Simulation summary

r2SCAN predicts that BaSrTiSe4 in P21/m, No. 11 has a cell volume per atom of 30.7 Å³/atom.